Simulation summary

Q: What does r²SCAN+SOC give for hole transport in Zn2OSe [I-42d] (remark: The undoped crystal's own electrons and holes change the coefficient by 10 μV/K or more up to 10¹⁸ per cm³ at 900 K, and the second set's often at heavier doping and lower temperature too. Those values hang on the gap, and on giving electrons and holes the same relaxation time. r2SCAN usually makes a gap too narrow. HSE06 gives these bands a gap of 1.80 eV)?
A: The thermopower S with 1e+18 carriers/cm³ at 600 K is 746 μV K⁻¹, the thermopower S with 1e+19 carriers/cm³ at 600 K is 548 μV K⁻¹, the thermopower S with 1e+20 carriers/cm³ at 600 K is 352 μV K⁻¹ and the thermopower S with 1e+21 carriers/cm³ at 600 K is 168 μV K⁻¹.

Task: estimate the r²SCAN result for Sr2ScNbO6 [C2/m].
Answer: calculated smallest direct gap 3.53 eV

Q: What does r²SCAN+SOC give for n-type conduction in CuTaO3 [R-3] (remark: The undoped crystal's own electrons and holes change the coefficient by 10 μV/K or more up to 10¹⁸ per cm³ at 900 K, and the second set's often at heavier doping and lower temperature too. Those values hang on the gap, and on giving electrons and holes the same relaxation time. r2SCAN usually makes a gap too narrow. HSE06 gives these bands a gap of 2.93 eV)?
A: The thermopower S with 1e+18 carriers/cm³ at room temperature is -768 μV K⁻¹, the thermopower S with 1e+19 carriers/cm³ at room temperature is -570 μV K⁻¹, the thermopower S with 1e+20 carriers/cm³ at room temperature is -372 μV K⁻¹ and the thermopower S with 1e+21 carriers/cm³ at room temperature is -178 μV K⁻¹.

Task: estimate the r²SCAN result for CaZnP [C2/m].
Answer: average self-force constant of Ca 82 N/m, average self-force constant of Zn 86 N/m and average self-force constant of P 111 N/m

Task: estimate the r²SCAN result for InGeSbO6 [P4_2nm] (T = 300 K).
Answer: phonon frequency below which 50% of the heat is carried for a grain size of 100 nm 116 cm⁻¹ and phonon frequency below which 90% of the heat is carried for a grain size of 100 nm 251 cm⁻¹

Q: What does HSE06+SOC give for hole transport in Y4SnTe4 [C2/m]?
A: The highest power factor normalised by the relaxation time at room temperature is 2.0 ×10¹⁰ W/(m K² s), the highest power factor normalised by the relaxation time at 600 K is 5.9 ×10¹⁰ W/(m K² s) and the highest power factor normalised by the relaxation time at 900 K is 9.7 ×10¹⁰ W/(m K² s).

Q: What does r²SCAN give for AlTi4N3 MAX phase?
A: The slope of ω(P) for the highest-energy phonon is 3.8 cm-1/GPa, the Gruneisen parameter of the highest phonon mode is 1.30, the γ_min for phonon modes with ω ≥ 50 cm-1 is 1.1 and the bulk modulus is 212 GPa.
In experiments on it, the bulk modulus is 185 GPa (sound velocities).

Q: What does r²SCAN+U give for BaNiRuO6 [C2]?
A: The formation energy is -1.47 eV per atom.

Q: What does r²SCAN give for SrCaGeS4 [P2_1/m] (remark: has imaginary modes)?
A: The maximum imaginary frequency in the phonon spectrum (given as negative) is -72 cm⁻¹, the max. phonon frequency is 458 cm⁻¹ and the highest Γ-point LO phonon wavenumber is 458 cm⁻¹.

Q: What does r²SCAN give for gadolinium oxyorthosilicate (Gd2SiO5) [P2_1/c] (T = 300 K)?
A: The cubic anharmonic force as a percentage of the harmonic force at classical thermal displacements is 13, the percentage share of four-phonon interactions in the scattering of heat-conducting phonons is 16 and the percentage contribution of tunneling to thermal conductivity is 30.

Task: estimate the r²SCAN result for CuGaSiSe4 [I-4].
Answer: root-mean-square displacement of Cu along one axis at 0 K 0.053 Å, root-mean-square displacement of Ga along one axis at 0 K 0.044 Å, root-mean-square displacement of Si along one axis at 0 K 0.049 Å and root-mean-square displacement of Se along one axis at 0 K 0.043 Å

Q: What does HSE06+SOC give for AgP3Se6 [C2]?
A: The intrinsic Seebeck coefficient at 900 K is 25 μV K⁻¹.

Q: What does HSE06+SOC give for NbO2 [P21/c]?
A: The σ/τ in the direction of maximum conductivity at zero doping and T = 600 K is 0.00016 ×10¹⁸ per Ω m s, the σ/τ in the direction of maximum conductivity at zero doping and T = 900 K is 0.014 ×10¹⁸ per Ω m s, the second-largest principal value of intrinsic σ/τ at 600 K is 0.00014 ×10¹⁸ per Ω m s, the second-largest principal value of intrinsic σ/τ at 900 K is 0.012 ×10¹⁸ per Ω m s, the relaxation-time-normalized conductivity at 600 K (undoped, third-highest principal value) is 0.00011 ×10¹⁸ per Ω m s and the relaxation-time-normalized conductivity at 900 K (undoped, third-highest principal value) is 0.0089 ×10¹⁸ per Ω m s.

Q: What does HSE06 give for the P(2p3/2) photoemission peak of In4As3P [P-43m]?
A: The core-level-to-VBM binding energy difference is 127.91 eV.

Q: What does r²SCAN+U and HSE06 give for Li3FeF6 [Pna21] (remark: signs depend on the cell's orientation)?
A: The piezoelectric charge coefficient d15 is 0.8 pC/N, the piezoelectric charge coefficient d24 is -4.6 pC/N, the piezoelectric charge coefficient d31 is -0.5 pC/N, the piezoelectric charge coefficient d32 is -0.9 pC/N and the piezoelectric charge coefficient d33 is 0.2 pC/N.

Task: estimate the r²SCAN and r²SCAN+rVV10 result for RbGaS2 [C2/c].
Answer: static dielectric constant κ 8.1